DFT results

* Au3KNa2PSb (R3m): PET-OMat-S (machine-learned potential) minimum optical phonon frequency ω_min at the Γ point (imaginary modes negative) 34.80 cm^-1